Calculated properties

SiC (carborundum) (Pmma), cell parameters taken from GeC / GGA-PBEsol / calculated bandgap: 0.0 eV; vs experimental value: unstrained SiC (phase not stated): band gap = 3.0 eV (300 K, hexagonal polytype, c = 15.117 A)
NiCu2Al3 (P4/mmm) / GGA-PBEsol / product of resistivity and electron mean free path along the c direction: 13.89 10⁻¹⁶ Ω m²
MoSeTe, free-standing 2D crystal, biaxial in-plane strain ε = +1.2% / r²SCAN (remark: doubtful) / electron affinity (EA): 4.6 eV
NbZr3Si4 (Pmmm) / GGA-PBE / mean atomic volume: 18 A^3/atom
ScAlN2 (P4/mmm) / LDA / lowest optical phonon frequency at Γ (imaginary shown as negative): 196.6 cm-1
NiInSn (F-43m) / r²SCAN / formation enthalpy: -0.2 eV per atom
TiSnS4 (P-3m1), -1.6% (0001) biaxial strain / PBE+D3(BJ) / lowest optical phonon frequency at Γ (imaginary shown as negative): 35.00 cm-1
WMoS2Se2, free-standing 2D crystal, biaxial in-plane strain ε = +0.8% / HSE (remark: doubtful) / ionisation energy: 5.8 eV
PbAl2HfO6 (Imm2), -1% (010) biaxial strain / MACE-MPA-0 (machine-learned potential) / mean atomic volume: 11 A^3/atom
IrCo2NiGe2 (P-4m2) / SevenNet-l3i5 (machine-learned potential) / elastic modulus C44: 10.54 GPa / Poisson's ratio (Hill): 0.421
Ga5AlSb6 (Pm) / PET-OMat-S (machine-learned potential) / lowest optical phonon frequency at Γ (imaginary shown as negative): 43.51 cm-1
Zn2SeTe (P-6m2) / MACE-MPA-0 (machine-learned potential) / mean atomic volume: 22 A^3/atom
CsI (caesium iodide) (Pm-3m), cell parameters taken from TlI / B3LYP / calculated bandgap: 5.2 eV; vs experimental value: unstrained CsI (phase not stated): band gap = 6.2 eV (Tl-activated, approximate)
CrSe2, sheet, +2% uniaxial strain in its plane, at right angles to a shortest lattice vector / LDA (VWN) / DOS near EF (about ±0.2 eV): 0.866 states/eV per atom / spin polarization near EF: 88.35 % / largest local magnetic moment (spin contribution): 2.315 μB
SnSiO4 (Pmmm), P = 10 GPa / GGA-PBE / electron effective mass m*: 0.27 m_0
Li2MgTl (Fm-3m) / LDA (remark: doubtful: it includes the strain energy of another functional's geometry) / formation enthalpy: -0.3 eV per atom
EuHg2Cd2 (P4_2/mnm) / PBE+U / lattice parameter along the a axis: 10.26 Å / unit cell dimension c: 5.192 Å
Cs2LiAlH6 (Fm-3m) / GGA-PBEsol (remark: without LO-TO splitting) / highest phonon wavenumber at q = 0 (without LO–TO splitting): 1339 cm-1
Li3CuB4C4 (P2/m) / GGA-PBE (remark: doubtful: the gap is so narrow that the bands may be inverted) / reciprocal of the direction-averaged inverse hole effective mass: 0.381 m_0
Pb2TiSnO6 (P4mm), +1.2% (110) biaxial strain / GGA-PBE (remark: doubtful) / electron effective mass m*: 0.72 m_0
Fe3PtNi8 (C2/m) / r²SCAN / magnetic moment: 1.3 μ_B/atom
Al2PAs (P-4m2), +1% uniaxial strain along [110] / r²SCAN+rVV10 / strain energy: 0.578 meV atom⁻¹ / axial stress under uniaxial loading (tensile positive): 0.886 GPa
MoReS3Se (P3m1), -0.5% (0001) biaxial strain / GGA-PBE / DOS near EF (about ±0.2 eV): 0.387 states/eV per atom
Zn4S2SeTe (P3m1), under uniaxial strain of +4.5% in the [0001] direction / PBE+D3(BJ) (remark: doubtful: so small a gap may close between the k-points) / calculated bandgap: 0.0 eV
InGaAl2Se6 (R3) / GGA-PBE / mean atomic volume: 23 A^3/atom
Cd2STe (P4/mmm) / LAK / DOS near EF (about ±0.2 eV): 0.102 states/eV per atom
Fe3Sn (P6_3/mmc), cell parameters taken from Fe3Ge / GGA-PBEsol / DOS near EF (about ±0.2 eV): 0.704 states/eV per atom / spin polarization near EF: -30.23 % / largest local magnetic moment (spin contribution): 1.992 μB; vs experimental value: unstrained Fe3Sn (D0_19, P63/mmc): ordered moment = 2.27 μB (for Fe, 77 K)
Cs2LiTiF6 (Fm-3m), P = 3 GPa / GGA-PBEsol / D(EF): 1.357 states/eV per atom / spin polarization near EF: 100 % / largest local magnetic moment (spin contribution): 0.886 μB
Ge2Bi2Te5 (Cm), -0.8% (001) biaxial strain / LDA (remark: doubtful: the gap is so narrow that the bands may be crossed or inverted) / calculated bandgap: 0.0 eV
Co2AgCu3 (Pm) / RPBE / mean atomic volume: 13 A^3/atom
K2PtC2 (P-3m1) / GGA-PBEsol / mean atomic volume: 23 A^3/atom
GeSi2 (C2/m) / GFN1-xTB (tight binding) / mean atomic volume: 23 A^3/atom